| crystal | system | method | perpendicular relaxation of the outermost magnesium atoms away from the slab's central plane [Å] |
|---|---|---|---|
| alpha-Bi₂Mg₃ | (101̄1) face, Mg-terminated, with Bi beneath | r²SCAN+rVV10 | -0.26 |